Formula  Symmetry  Case  Theory  Remark  Substitution energy [eV]
β-Ti3Au  Pm-3n  Mn substituting for Ti, 1 in 24  SOGGA  doubtful: it includes the strain energy of another functional's geometry  0.55
monoclinic Ga2SSeTe  Cc  As_Se defect, on 1 of 6 sublattice sites  DFT-HSE06  doubtful: it includes the strain energy of another functional's geometry  2.01
B20 RuSi  -  Lu_Ru defect, on 1 of 16 sublattice sites  PET-OMat-S+D3(BJ) (machine-learned potential)  -  0.74
monazite-type LaAsO4  P21/c  Si_As defect, on 1 of 4 sublattice sites  DFT-HSE06  doubtful: two programs disagree under PBEsol  -1.93
NbMoCr4  F-43m  Re substituting for Mo, 1 in 4  GAM  -  -0.04
trigonal Zr3VIn2C2  P3m1  B_C defect (next to 3 V and 3 Zr), on 1 of 8 sublattice sites  DFT-r2SCAN  doubtful: the cells may be in different spin or electronic states, so their differences needn't come from the stated change  0.45
trigonal Zr3Se2Te4  P-3m1  Bi_Se defect, on 1 of 8 sublattice sites  vdW-DF2  doubtful: it includes the strain energy of another functional's geometry  2.57
monoclinic V5S8  C2/m  Ni_V defect (site 1 of 3), on 1 of 10 sublattice sites  DFT-PBEsol  -  1.66
cubic ScAuZnIn  F-43m  Cu_Zn defect, on 1 of 8 sublattice sites  DFT-r2SCAN  -  -0.15
hexagonal CuCNS  P63mc  Pd_Cu defect, on 1 of 8 sublattice sites  DFT-r2SCAN  -  1.12
tetragonal Fe3O4  I41/amd  As_O defect, on 1 of 16 sublattice sites  DFT-r2SCAN  -  5.12
tetragonal Sr2Pd3CuSb4  P-4m2  Sn_Sb defect (site 3 of 3), on 1 of 16 sublattice sites  DFT-PBEsol  -  0.34
tetragonal Ca2PtPd  P4/mmm  Zn_Pd defect, on 1 of 8 sublattice sites  OFR2  doubtful: it includes the strain energy of another functional's geometry  0.64
rhombohedral ordered Ga0.25Al0.75As  R3m  Pb_Al defect (site 4 of 6), on 1 of 18 sublattice sites  DFT-r2SCAN  -  2.25
trigonal Sr3Al3Ge2SbO14  P321  Na_Sr defect, on 1 of 6 sublattice sites  DFT-HSE06  doubtful: it includes the strain energy of another functional's geometry  6.32
triclinic LiC2HO2  P-1  S_O defect (site 2 of 2), on 1 of 16 sublattice sites  DFT-r2SCAN  -  3.06
triclinic Au2Cu13  P-1  Cd_Au defect, on 1 of 4 sublattice sites  r2SCAN-L  doubtful: it includes the strain energy of another functional's geometry  0.31
L12 Pt3In  -  Ge_In defect, on 1 of 8 sublattice sites  MACE-MPA-0 (machine-learned potential)  -  0.43
L10 TiAl  -  Fe_Al defect, on 1 of 16 sublattice sites  PET-OMat-S (machine-learned potential)  -  0.65
triclinic Ti2HgCl4  P-1  S_Cl defect (site 2 of 2), on 1 of 16 sublattice sites  N12  doubtful: it includes the strain energy of another functional's geometry  0.87
orthorhombic V3C  Cmcm  Si_C defect, on 1 of 6 sublattice sites  DFT-PBEsol  -  1.20
Ba4AgAuO6  Cmcm  P substituting for O (site 3 of 3), 1 in 12  vdW-DF-cx  doubtful: it includes the strain energy of another functional's geometry  4.66
tetragonal YNbSi  P4/nmm  Sc_Nb defect, on 1 of 8 sublattice sites  DFT-HSE06  -  0.15
monoclinic Lu2ScAlO6  C2/m  Y_Sc defect, on 1 of 4 sublattice sites  vdW-DF2  doubtful: it includes the strain energy of another functional's geometry  0.79